r2SCAN gives Br<sub>2</sub>CdClRb (space group P2<sub>1</sub>/m, no. 11) (under biaxial strain of -1.5% in the (001) plane) a longest distance from Br to its first shell of neighbours of 2.890 Å and a strain normal to the (001) plane of 1.610 %. r2SCAN gives Ba<sub>2</sub>Br<sub>2</sub>CN<sub>2</sub> (space group C2/m, no. 12) (under biaxial strain of -0.5% in the (001) plane) a longest distance from Br to its first shell of neighbours of 4.023 Å and a strain normal to the (001) plane of 0.802 %. r2SCAN predicts that Br<sub>2</sub>Cl<sub>2</sub>GeNa<sub>2</sub> (space group Cmmm, no. 65) (uniaxial strain ∥ [010]: +2%) has a longest distance from Br to its first shell of neighbours of 3.033 Å and a mean transverse strain of -0.311 %. r2SCAN predicts that BrIOSr<sub>2</sub> (space group Ima2, no. 46) (under biaxial strain of -0.75% in the (100) plane) has a longest distance from Br to its first shell of neighbours of 3.169 Å.